According to PBEsol ΔSCF on r2SCAN+rVV10 geometries, a C atom (bonded to 3 H and Al; C-Al 1.98 Å) of intact adsorbed AlMe2Cl on β-Si3N4(10-10) with 4.5 NH2 and 4.5 NH per nm² (coverage 0.76 per nm²) (remark: not checked against measurements) has a C 1s core-level shift with respect to C bound to 3 H and Al in gaseous dimethylaluminum chloride of -2.16 eV.
At the PBEsol on r2SCAN geometries level, dissolved Ga in TaN (space group P-6m2) (rich limits set by the pure elements or spontaneous vacancies, ignoring other compounds) (remark: not checked against measurements) shows an equilibrium interstitial diffusion activation energy Q in the Ta-rich limit, measured from its lowest-energy site of 8.87 eV and an equilibrium interstitial diffusion activation energy Q in the N-rich limit, measured from its lowest-energy site of 11.54 eV.
According to r2SCAN with HSE06 band edges, Ru_i in ordered Ga0.75Al0.25P (space group P-43m) (alloy with ordered site occupancies) (remark: a lower state may be missing) has a maximum stable charge state of 2 e and a lowest value of q among the stable charge states of -2 e.
According to ωB97X-D3(BJ), TiF2I2 + HF → TiF3I + HI (gas-phase protonolysis) has an entropy change of the reaction at 298 K and 1 bar of 2.7 J/(mol K) and a ΔZPVE from reactants to products of -6.2 kJ mol⁻¹.
According to HSE, Al on Si's site next to Mg on Si's site in 4H-SiC (space group P63mc) (4H polytype, charge 0, spin 3/2, on the hexagonal site of Si and the quasi-cubic site of Si, about Cs symmetry, nucleus: C with 3 Si at 1.86 to 1.87 Å and 1 Mg at 2.12 Å, 3.53 Å from the atom with the most spin) has an isotropic ¹³C hyperfine coupling constant of 13.3 MHz, an axial component b of the carbon-13 hyperfine tensor (A∥ = a + 2b) of 15.1 MHz, an integrated spin magnetization in the atom's Voronoi volume of 0.487 electrons, a s-orbital spin population in the atom's PAW sphere of 0.015 electrons and a p contribution to the site's PAW-sphere spin magnetisation of 0.267 electrons.
According to LAK on r2SCAN geometries, a Zn atom (neighbours O at 1.90, 1.94 and 2.01 Å; H at 1.80 Å; nearest metal Zn at 2.83 Å; 1.8 Å from the defect) at an O vacancy holding one H (charge +1; as H on metal; the missing O was bonded to 1 In and 3 Zn; nearest metals In at 2.0 Å, Zn at 2.1 Å, Zn at 2.3 Å, Zn at 3.1 Å and Zn at 3.2 Å) in amorphous In-Zn-O with In:Zn = 1:5 (remark: such values missed their lab check; a learned potential made the glass) has a ⁶⁷Zn quadrupole coupling C_Q (eQV_zz/h) of -23.1 MHz and an electric field gradient asymmetry parameter of 0.45.
At the PBEsol on r2SCAN geometries level, Na_Al in V2AlC (space group P6_3/mmc) (remark: not checked against measurements) shows a dissolution energy of Na with elemental bulk Na and Al as reference states of 3.10 eV.
At the r2SCAN ΔSCF on r2SCAN+rVV10 geometries level, an O atom (bonded to 3 Pd of the surface) of adsorbed atomic O on adsorbate-free Pd (111) facet (at a coverage of 0.95/nm²) (remark: not checked against measurements) shows a work-function-corrected O 1s binding energy shift vs. O with 2 bonded H neighbours in H2O vapour (Φ of the adsorbate-free surface added) of -5.18 eV, an initial-state O 1s binding energy shift (vs. O bound to 2 H in gaseous H2O, work function of the adsorbate-free surface added) of 1.84 eV and a final-state (FS) term of the O 1s CLS (ref. O bound to 2 H in H2O gas, adsorbate-free surface WF added) of -7.02 eV.